Formula  Space group  Functional  E − E(Cmce, form 1) [meV atom⁻¹]
cubic OSn  Fm-3m  rev-vdW-DF2  308.4